## beta-Si3N4 (P63/m), indium atom occupying a silicon lattice site, defect charge -3, off-center In resembling an interstitial next to a vacancy, scattering by free carriers excluded, 1e20 defects per cm³
r2SCAN + T-matrix and Boltzmann transport results
remark: this method missed its lab check on dopants that give free carriers; the defect's scattering is probably a little low; this method makes the pure crystal's conductivity far too high
average rate of phonon scattering by defects at 2 THz: 5.2 ns⁻¹
average rate of phonon scattering by defects at 3 THz: 210 ns⁻¹
average rate of phonon scattering by defects at 4 THz: 62 ns⁻¹
average rate of phonon scattering by defects at 6 THz: 140 ns⁻¹
average rate of phonon scattering by defects at 8 THz: 220 ns⁻¹
average rate of phonon scattering by defects at 12 THz: 210 ns⁻¹

## gas-phase ligand-exchange reaction HfCl4 + BH3 → HfHCl3 + BH2Cl
ωB97X-D3(BJ) results
S(products) − S(reactants) at 298 K and 1 bar: 27.7 J/(mol K)
ΔZPE_rxn: 0.0 kJ/mol

## process ClNO2(g) + e⁻ → ClNO(g) + O⁺(g) + 2e⁻
ωB97M-V//ωB97X-D3(BJ) results
remark: not checked against measurements; unsure, as CCSD(T) disagrees
minimum energy thermochemically required for the reaction at 0 K: 16.80 eV

## the reaction cyclo[CH(O)CHCH2CH2CHCH]* → cyclo[CH(O)CHCH2CHCHCH]* + H* on Ir(111)
RPBE//rev-vdW-DF2 results
activation barrier relative to the adsorbed reactant: 0.36 eV

## clean Ru(0001) vs. amorphous SiO2 with 4.1 OH/nm², initial uptake of RuO4 after the inhibitor C6H6 (100 Pa; a full layer wherever it stays), partial pressure of the precursor: 10 Pa
transition-state theory on r2SCAN+rVV10 (no better than guessing on published processes) results
remark: this method missed its lab check on sticking probabilities; first steps on ideal surfaces, not a film's selectivity; one patch of a glass that a learned potential made; the limits are for a further step that takes 1 s or no time; the slab has a lower form; this approach missed its lab check on selectivity; uptake on Ru(0001) may be too high
lower limit of the common logarithm of the Ru(0001)-to-SiO2 uptake-rate ratio at 150 °C: 11.3
lower limit of the common logarithm of the Ru(0001)-to-SiO2 uptake-rate ratio at 250 °C: 10.0
upper limit of log10(R_Ru(0001)/R_SiO2) for uptake at 150 °C: 23.4
upper limit of log10(R_Ru(0001)/R_SiO2) for uptake at 250 °C: 22.0

## the reaction Ti(N(CH3)2)4(g) + 13 AlH(CH3)2(g) → Al3Ti(s) + 4 Al(N(CH3)2)(CH3)2(g) + 6 Al(CH3)3(g) + 13/2 H2(g)
r2SCAN+rVV10//rev-vdW-DF2 results
remark: this method missed its lab check, putting depositions too far uphill
reaction energy (electronic): -7.96 eV
Gibbs free energy change at 200 °C for gaseous reactants and products each at 1 bar: -7.64 eV
Gibbs free energy change at 300 °C for gaseous reactants and products each at 1 bar: -7.65 eV
Gibbs free energy change at 400 °C for gaseous reactants and products each at 1 bar: -7.66 eV

## S substituting for Mo at the coincidence interface of tetragonal MoSi2(110) with Si-terminated 3C-SiC(111), most stable site, one solute atom per 0.71 nm², matched at 4:9 surface cells, rotated by 0.1°, SiC strained by -2% and -2.3%
r²SCAN results
remark: an idealized interface, with no sites tried inside the SiC
nearest Si neighbor distance of the S solute: 2.17 angstrom
nearest C neighbor distance of the S solute: 2.90 angstrom
atoms-in-molecules (AIM) charge of the S solute atom: -1.57 e
Voronoi volume of the S solute: 15.6 Å^3

## bixbyite In2O3 (Ia-3), carbon atom occupying an oxygen lattice site, charge state +4
r²SCAN results
remark: such values missed their lab check; metastable, as the same atoms form a lower defect
O 1s binding energy shift relative to defect-free bulk in the initial-state approximation (single atom 1.8 Å from the defect centre): 3.82 eV
O 1s binding energy shift relative to defect-free bulk in the initial-state approximation (single atom 2.3 Å from the defect centre): 3.59 eV
oxygen 1s initial-state core-level shift (CLS) in binding energy with respect to the pristine crystal, for the one atom with the lower value among 2 inequivalent types 2.6 Å from the center of the defect: 1.71 eV
initial-state O 1s core-level binding energy shift relative to the pristine crystal for an atom 2.6 Å from the defect center (higher value of 2 inequivalent site types at that distance): 2.11 eV
oxygen 1s initial-state core-level shift (CLS) in binding energy with respect to the pristine crystal, for the one atom with the lower value among 2 inequivalent types 3.0 Å from the center of the defect: 1.25 eV
initial-state O 1s core-level binding energy shift relative to the pristine crystal for an atom 3.0 Å from the defect center (higher value of 2 inequivalent site types at that distance): 1.49 eV

## t-ZrO2:Y (P42/nmc) with 6.25% Y on the cation sublattice and 1.56% charge-compensating V_O on the O sublattice, film constrained in plane to the (111) net of the polar phase, biaxially strained by -2%, own lowest-energy orientation, alloy modeled by one Zr30Y2O63 SQS
r2SCAN+rVV10 results
remark: this method missed its lab check
mean static relative permittivity at constant strain: 36.1
clamped static out-of-plane κ for a fourfold axis about 55° to the film normal: 43.3
smallest principal static relative permittivity, strain-clamped: 20.4
intermediate principal static κ at fixed strain: 35.4
maximum principal value of the clamped static dielectric tensor (constant strain): 52.5

## 4H-SiC, mercury atom occupying a silicon lattice site, Si(h) site, total magnetization 2 μ_B (q = 0) and 1 μ_B (q = -1)
HISS results
remark: this method missed its lab check
acceptor level (0/-1) above Ev: 1.29 eV
acceptor level (0/-1) below Ec: 2.39 eV

## Al (Fm-3m), interstitial P
r²SCAN results
remark: a host atom left its site as it relaxed
relaxation volume V_rel calculated with a supercell of 216 lattice sites: 31.8 Å^3
shortest defect–Al distance: 2.23 angstrom

## product complex of the gas-phase reaction Al(CH3CH(CH3)O)(CH3)2 + Si(OH)2(OSiH3)2 → Al(OSi(OH)(OSiH3)2)(CH3)2 + CH3CH(CH3)OH, singlet; second reactant: a molecular model of a geminal silanol; surface modeled: silica
PW6B95-D3(BJ)//ωB97X-D3(BJ) results
remark: not checked against measurements
ΔH(298 K) relative to separated reactants: -154.0 kJ/mol

## Mo(110) slab, initially bare, with F surface coverage of 21.5 atoms per square nanometre, in-plane supercell area: 0.84 nm2
r2SCAN+rVV10 results
remark: a rebuilt layer, which a real surface needn't reach; from a provisional projection
mean F-Mo ICOHP for added fluorine bonded to 2 Mo: -2.92 eV
mean ICOBI per F–Mo bond, added F with 2 Mo neighbours: 0.32

## protolysis reaction AlF3(g) + (CH3)2NNH2(g) → Al(CH3N(CH3)NH)F2(g) + HF(g)
ωB97M-V//ωB97X-D3(BJ) results
ΔrH(298 K): 54.2 kJ/mol
reaction Gibbs free energy (T = 100 °C, p = 1 bar): 61.8 kJ/mol
reaction Gibbs free energy (T = 200 °C, p = 1 bar): 63.7 kJ/mol
reaction Gibbs free energy (T = 300 °C, p = 1 bar): 65.4 kJ/mol
reaction Gibbs free energy (T = 400 °C, p = 1 bar): 66.9 kJ/mol

## trigonal Al3Ni2 (P-3m1), Al randomly substituted for Ni, defect-to-lattice-site ratio 6.0:100, corresponding to 15% of the nickel positions
GGA-PBEsol results
typical Ni–Ni nearest-neighbor distance: 2.73 angstrom
typical dNN(Ni→Al): 2.38 angstrom
typical Al–Al nearest-neighbor distance: 2.65 angstrom

## hexagonal BN, interstitial phosphorus atom
HSE results
remark: a lower state may be missing; the host's gap may be too narrow; this method missed its lab check
triple donor level (+3/+2) above Ev: 0.42 eV
triple donor level (+3/+2) below Ec: 5.10 eV
double donor level (+2/+1) above Ev: 0.74 eV
double donor level (+2/+1) below Ec: 4.78 eV
donor level (+1/0) above Ev: 1.85 eV
donor level (+1/0) below Ec: 3.67 eV